| Formula | Symmetry | System | Theory | CQ(⁶⁹Ga) [MHz] | Voronoi spin population of the atom [electrons] |
|---|---|---|---|---|---|
| wurtzite gallium nitride | No. 186 | Sn–Mn complex (Sn_Ga–Mn_Ga), charge 0, spin 5/2, about C1 symmetry, nucleus: Ga with 4 N at 1.90 to 1.96 Å, 3.14 Å from the atom with the most spin | DD-PBE0 on HSE06 geometries | -11.7 | 0.011 |